DFT results

- amorphous SiO2 with 4.1 OH per nm², reaction O-H* + SiMe2(C2H4CF3)(NMe2) → O-SiMe2(C2H4CF3)* + HNMe2 (SiMe2(C2H4CF3)(NMe2) = (dimethylamino)dimethyl(3,3,3-trifluoropropyl)silane), 1.45 nm² cell, gas at 10 Pa: transition-state theory on HSE06-D3(BJ)//r2SCAN+rVV10 (remark: not checked against measurements; one patch of a glass that a learned potential made; the slab has a lower form) Arrhenius desorption energy E_des of the gaseous product, T = 250 °C 0.37 eV, log10 of the first-order rate constant for desorption of the gaseous product in s⁻¹ at 250 °C 12.3